DFT results

[GGA-PBEsol] CrCs3O8 (space group I-42m): density = 4.536 g cm⁻³, average nearest-neighbor distance ⟨d_NN⟩ = 1.849 angstrom, unit cell dimension a = 7.254 angstrom, c = 8.053 angstrom, Cs-site bond distance averaged over the first neighbor shell = 3.160 angstrom
[DFT-LDA] BiHgAsSe (space group R3m) (remark: doubtful: it includes the strain energy of another functional's geometry): formation energy from the elements = 0.0 eV/atom
[r²SCAN] FeTa5 (space group Cmmm), ferromagnetic (001) planes stacked antiferromagnetically: unit cell dimension a = 4.637 angstrom, cell parameter along the b axis = 13.48 angstrom, c = 3.234 angstrom, density = 15.78 g cm⁻³, average nearest-neighbor distance ⟨d_NN⟩ = 2.728 angstrom
[HSE] Pb3Mg2Se4Te (space group Imm2): calculated smallest direct gap = 1.596 eV
[r²SCAN] Mn7S2Te5 (space group R3m): cell volume per atom = 29 Å3/atom
[GGA-PBEsol] Ta4Li3NaO12 (space group Im-3): arithmetic mean of the Voigt and Reuss shear moduli = 111.4 GPa, Young's modulus E in the Hill approximation = 265.4 GPa, C11 = 358.9 GPa, C12 = 35.81 GPa, C44 = 86.48 GPa
[HSE] thortveitite (scandium pyrosilicate), pressure: 2.5 GPa: calculated smallest direct gap = 6.634 eV, harmonic average of the effective mass of holes over crystal directions = 2.851 m0
[HSE06+D3] C28H12F4N4O2S2 (space group P-1), at 4 GPa (remark: doubtful): harmonic average of the effective mass of holes over crystal directions = 1.045 m0
[HSE] FeMo3 (space group Pm-3n) (remark: doubtful): spin polarization near E_F = 3.37 %
[PBEsol0] AlHg2CuTe4 (space group Pmn21), -3% uniaxial strain parallel to [100] (remark: doubtful: the k-mesh, or the interpolation on it, may be too coarse): strong-absorption edge at α = 10 × 10⁴ cm⁻¹ = 2.339 eV
[SCAN] MoW2Se4Te2 (space group P3m1), +1.5% (0001) biaxial strain, out-of-plane dimension fixed: harmonic average of the effective mass of holes over crystal directions = 0.892 m0
[r²SCAN] BiGaInCoLa (space group P1): density = 7.974 g cm⁻³, average nearest-neighbor distance ⟨d_NN⟩ = 2.494 angstrom, unit cell dimension a = 6.539 angstrom, cell parameter along the b axis = 6.655 angstrom, c = 8.869 angstrom
[GGA-PBEsol] Mn4VTi (space group P-3m1), lattice fixed to that of TiNbMn4: calculated VBM–CBM gap = 0.0 eV
[PET-OMAD-S (machine-learned potential)] MgLi2SiSe4 (space group I-42m): C44 = 15.89 GPa, isotropic Poisson ratio (VRH) = 0.325, polycrystalline P-wave velocity = 4.057 km/s, polycrystalline shear wave velocity = 2.065 km/s, θ_D^el = 242.1 K
[PET-OMAD-S+D3(BJ) (machine-learned potential)] C20H10N2 (space group P-1), at 4.5 GPa (remark: without LO-TO splitting): highest optical phonon frequency at Γ = 3154 cm^-1
[PBEsol+U] CuGeF4 (space group C2/c): magnetization M = 0.2 Bohr magnetons per atom
[MACE-MPA-0 (machine-learned potential)] TiFe4Si3 (space group P4/mmm): arithmetic mean of the Voigt and Reuss shear moduli = 134.8 GPa, Young's modulus E in the Hill approximation = 347.3 GPa, C11 = 450.9 GPa, C12 = 179.6 GPa, C13 = 189.1 GPa, C33 = 438.9 GPa
[r²SCAN] Pb2Cu2YBa (space group P-3m1): formation energy from the elements = -0.5 eV/atom
[MS-B86bl] Ti6Sc2N (space group Fm-3m), uniaxially strained by +3% along [001], zero transverse strain: density of states N(E) averaged over approximately E_F ± 0.2 eV = 1.393 states/eV per atom
[GGA-PBEsol] CuNi2Co7 (space group P3m1), -3.6% uniaxial strain parallel to [0001]: cell volume per atom = 10 Å3/atom
[HSE] Al3Co2Mn (space group P4/mmm) (remark: doubtful: the cell isn't fully relaxed): magnetization M = 0.9 Bohr magnetons per atom
[HSE] TaAs2 (tantalum diarsenide) (space group C2/m), +3% uniaxial strain parallel to [010]: calculated VBM–CBM gap = 0.0 eV
[rVV10] Pd3TaTeSe7 (space group Pm), -2.4% uniaxial strain along [001]: density of states N(E) averaged over approximately E_F ± 0.4 eV = 0.468 states/eV per atom, energy difference ΔE with respect to the unstrained lattice = 2.382 meV per atom, axial stress under uniaxial loading (tensile positive) = -1.454 GPa
[GGA-PBEsol] Ag3Al (space group Pm-3m): calculated VBM–CBM gap = 0.0 eV